Calculated properties

| Formula | Symmetry | Functional | N(E) within ~0.2 eV of EF [states/eV per atom] |
|---|---|---|---|
| Sc2AlCo3 | R-3m, #166 | TM | 1.132 |